DFT results

According to r²SCAN, a Zn dopant on a Si site (Zn_Si) in NiSi (Pmmn) (1 in 16) has an energy of substitution of 0.19 eV.
At the r2SCAN+rVV10 level, a Ge dopant on a P site (Ge_P) (site 1 of 6) in In4Ga3P6As (R3m) (1 in 18) shows an energy of substitution of 1.30 eV.
According to r2SCAN+D3(BJ), S substituting for N (site 2 of 2) in orthorhombic BeSiN2 (Pna21) (1 in 32) (remark: doubtful: it includes the strain energy of another functional's geometry) has an energy of substitution of 5.45 eV.
At the HSE06 level, Fe substituting for Al (site 1 of 2) in In2AlAs3 (Pm) (1 in 4) (remark: doubtful: it includes the strain energy of another functional's geometry) shows an energy of substitution of 1.67 eV.
At the optB88-vdW level, an Au dopant on a Pd site (Au_Pd) (site 3 of 3) in La2Pd4GaAs3 (C222) (1 in 12) (remark: doubtful: it includes the strain energy of another functional's geometry) shows an energy of substitution of 0.68 eV.
At the PBEsol level, Hf substituting for Ti in B19 TiPd (Pmma) (1 in 16) shows an energy of substitution of -0.10 eV.
According to SCAN+rVV10, a Sn dopant on a Si site (Sn_Si) in CaCo2SiGe (I4mm) (1 in 5) (remark: doubtful: it includes the strain energy of another functional's geometry) has an energy of substitution of 1.29 eV.
At the HSE06 level, a Br dopant on a C site (Br_C) (5-fold site) in rhombohedral Al4C3 (R-3m) (1 in 27) shows an energy of substitution of 6.05 eV.
At the MACE-MPA-0 (machine-learned potential) level, a C dopant on a N site (C_N) (site 2 of 2) in CdSiN2 (Pna21) (1 in 16) shows an energy of substitution of 2.40 eV.
According to r²SCAN, a Pd dopant on an Ag site (Pd_Ag) (site 2 of 2) in PtAgO2 (P2/m) (1 in 6) has an energy of substitution of 0.66 eV.
According to r2SCAN+SOC, a Ge dopant on a Sn site (Ge_Sn) (site 3 of 3) in Mg6Sn5Bi (C2/m) (1 in 10) has an energy of substitution of 0.20 eV.
According to HSE06, Pb substituting for Sn in a sheet of Hf2SnSe6 (1 in 4) has an energy of substitution of 1.13 eV.
At the vdW-DF2 level, a Se dopant on a S site (Se_S) (site 3 of 6) in Sn2S3Te (P3m1) (1 in 18) (remark: doubtful: it includes the strain energy of another functional's geometry) shows an energy of substitution of 0.39 eV.
According to HSE06, a N dopant on a C site (N_C) in Y2CS (P63/mmc) (1 in 8) (remark: doubtful: it includes the strain energy of another functional's geometry) has an energy of substitution of -2.61 eV.
According to PBEsol, a Bi dopant on a Sb site (Bi_Sb) (next to 2 Sb and 4 Sn) in SnSb3 (Pmm2) (1 in 24) (remark: doubtful) has an energy of substitution of 0.12 eV.
At the r²SCAN level, an Al dopant on a Ga site (Al_Ga) in MAX-phase V2GaC (1 in 8) shows an energy of substitution of 0.02 eV.
At the PET-OMat-S (machine-learned potential) level, a Co dopant on an Ir site (Co_Ir) in Ti6IrBi (Pm-3) (1 in 4) shows an energy of substitution of 1.91 eV.
According to r²SCAN, Li substituting for Pd in pyrite-type PdN2 (Pa-3) (1 in 16) (remark: doubtful) has an energy of substitution of -1.85 eV.
At the PBEsol level, a Sr dopant on an In site (Sr_In) (site 1 of 3) in Pt3In2 (P63/mmc) (1 in 16) (remark: doubtful) shows an energy of substitution of 0.19 eV.
At the PBEsol level, Al substituting for Ge (site 1 of 5) in Sn5Ge5Si2 (P3m1) (1 in 15) (remark: doubtful) shows an energy of substitution of 0.31 eV.
At the r2SCAN-L level, Sc substituting for Ba (site 2 of 2) in Ba2ZnO3 (C2/c) (1 in 8) (remark: doubtful: it includes the strain energy of another functional's geometry) shows an energy of substitution of 0.61 eV.
At the r²SCAN level, a Ga dopant on a Si site (Ga_Si) (site 1 of 8) in GeSi8C (R3m) (1 in 32) shows an energy of substitution of 0.63 eV.
At the PBEsol level, Ag substituting for Pd in Mg4Pd3 (R-3) (1 in 12) shows an energy of substitution of 0.89 eV.
According to PBEsol, Re substituting for Sn in kesterite Cu2ZnSnSe4 (I-4) (1 in 5) has an energy of substitution of 2.71 eV.